{"compound": "GeI2Br2", "space_group": "C2/c", "system": "(102) surface", "method": "r2SCAN+rVV10", "surface energy [J/m2]": 0.1}